First-principles data

Calculations on the Li_S defect (site 2 of 2) in S (P3₂) (1 in 27) with ωB97X yield a computed gap between filled and empty levels of 4.837 eV, a net spin moment of the cell of 1 μB and a largest spin moment on one atom of 0.373 μB.
Calculations on a neutral N interstitial in Ga2AlBN4 (P-42m) (32-atom cell) with DFT (LDA) yield a computed gap between filled and empty levels of 0.587 eV.
With DFT-HSE06, we obtain for a neutral Nb vacancy in Nb2RuSi2 (C2/m) (30-atom cell) a computed gap between filled and empty levels of 0.000 eV.
Calculations on the Al_Ge defect (site 5 of 5) in Ge5 Si1 (P-1) (1 in 20) with DFT (LDA) yield a computed gap between filled and empty levels of 0.000 eV.
With DFT (LDA), we obtain for the In_Zn defect (site 4 of 4) in ordered Cd₀.₅Zn₀.₅Se₀.₈₇₅Te₀.₁₂₅ (Pm) (1 in 8) a computed gap between filled and empty levels of 0.000 eV.
Calculations on the Ru_Al defect in 2H-CuAlO₂ (P6₃/mmc) (25% Ru) with r2SCAN+rVV10 yield a computed gap between filled and empty levels of 0.000 eV.
Calculations on Ga substituting for Si in BaSi2 (P4332) (6.25% Ga) with optB88-vdW yield a computed gap between filled and empty levels of 0.000 eV.
With DFT-PBEsol, we obtain for the Bi_Ge defect in Be1 Cd1 Ge1 O4 (I-4) (1 in 5) a computed gap between filled and empty levels of 0.000 eV.
Calculations on the P_Ga× defect (site 4 of 5) in Al1 Ga5 N1 P5 (Pm) (24-atom cell) with DFT-PBEsol yield a computed gap between filled and empty levels of 0.000 eV.
With optB86b-vdW, we obtain for the Si_P defect in ordered In₀.₅Ga₀.₅P₀.₅Sb₀.₅ (P3m1) (1 in 9) a computed gap between filled and empty levels of 0.000 eV.
With TPSSh, we obtain for tetragonal Cu₂CdGeSe₄ a computed gap between filled and empty levels of 0.542 eV.
Calculations on ordered HgSe₀.₁₂₅Te₀.₈₇₅ (Pmm2) with DFT-r2SCAN yield a computed gap between filled and empty levels of 0.000 eV.
Calculations on the Ta_Cd defect in As2 Cd1 (I4₁22) (1 in 8) with DFT-HSE06 (remark: doubtful: the moment doesn't fit the electron count, so bands are partly filled on this k-mesh) yield a computed gap between filled and empty levels of 0.000 eV, a net spin moment of the cell of 2 μB and a largest spin moment on one atom of 1.116 μB.
With HSE06+SOC, we obtain for a neutral H interstitial in RbScCr2O8 (C2/m) (48-atom cell) a computed gap between filled and empty levels of 2.388 eV, a net spin moment of the cell of 1 μB, a largest spin moment on one atom of 0.946 μB and a largest orbital moment on one atom, in size of 0.017 μB.
With DFT-PBEsol, we obtain for In3AlAs2Sb2 (R3m) a computed gap between filled and empty levels of 0.000 eV.
Calculations on In substituting for Cu in triclinic CuWO4 (P-1) (1 in 4) with HISS (remark: not the ground state) yield a computed gap between filled and empty levels of 1.717 eV, a net spin moment of the cell of 2 μB and a largest spin moment on one atom of 0.830 μB.
With r2SCAN+rVV10, we obtain for the Co_Bi defect in Bi2 O10 Se3 (C2/c) (1 in 4) a computed gap between filled and empty levels of 0.919 eV.
With DFT-HSE06, we obtain for the Pb_In defect (site 3 of 5) in ordered In₀.₆₂₅Ga₀.₃₇₅P (Cm) (1 in 15) a computed gap between filled and empty levels of 0.000 eV.
Calculations on the V_C× defect (site 2 of 6) in C3 Si2 (Cm) (50-atom cell) with HSE12 yield a computed gap between filled and empty levels of 0.754 eV.
With DFT (LDA), we obtain for the Bi_Te defect (next to 2 Hf and 1 Zr) in ordered Hf₀.₇₅Zr₀.₂₅S₁.₂₅Te₀.₇₅ (Pm) (1 in 6) a computed gap between filled and empty levels of 0.000 eV.
Calculations on a neutral Cl vacancy in Cs2BrClF2 (I4mm) (30-atom cell) with RS-DDH yield a computed gap between filled and empty levels of 4.509 eV, a net spin moment of the cell of 1 μB and a largest spin moment on one atom of 0.544 μB.
Calculations on the Cuᵢ× defect in O1 S1 Y1 (Cmce) (36-atom cell) with DFT-HSE06 yield a computed gap between filled and empty levels of 0.000 eV.
With DFT-PBEsol, we obtain for a neutral Cu interstitial in MnSn4Te5 (I4) (30-atom cell) (remark: not the ground state; doubtful: the moment doesn't fit the electron count, so bands are partly filled on this k-mesh) a computed gap between filled and empty levels of 0.000 eV.
Calculations on the V_Si× defect (site 3 of 8) in Si2 Sn1 (Pm) (24-atom cell) with DFT-HSE06 yield a computed gap between filled and empty levels of 0.000 eV.
Calculations on the Se_B defect in wurtzite BP (P6₃mc) (1 in 36) with DFT-HSE06 yield a computed gap between filled and empty levels of 0.000 eV.
With DFT (LDA), we obtain for S7 Se3 Sn4 Ti1 (P3m1) a computed gap between filled and empty levels of 0.163 eV.
With DFT (LDA), we obtain for Se substituting for Te in HgGaSbTe (R3m) (6.25% Se) a computed gap between filled and empty levels of 0.000 eV.
Calculations on the V_Al× defect (site 2 of 2) in ordered Sc₀.₆₂₅Al₀.₃₇₅N (P4mm) (32-atom cell) with DD-RSH-CAM (remark: doubtful: the moment doesn't fit the electron count, so bands are partly filled on this k-mesh) yield a computed gap between filled and empty levels of 0.000 eV, a net spin moment of the cell of 2.498 μB and a largest spin moment on one atom of 0.576 μB.
With DFT-r2SCAN, we obtain for Mo substituting for Nb in NbAs2 (C2/m) (1 in 16) a computed gap between filled and empty levels of 0.000 eV.
With DD-r2SCANH, we obtain for the Pb_Al defect in Al1 Cd2 Li1 Se4 (I-4) (1 in 5) a computed gap between filled and empty levels of 1.055 eV, a net spin moment of the cell of 1 μB and a largest spin moment on one atom of 0.154 μB.
Calculations on the V_Ge× defect in Ag1 Cu1 Ge1 Hg1 Se4 (I-4) (32-atom cell) with SG4 yield a computed gap between filled and empty levels of 0.000 eV.
With DFT-PBEsol, we obtain for the Ge_Cu defect in stannite-type Cu₂ZnSiTe₄ (1 in 10) a computed gap between filled and empty levels of 0.000 eV.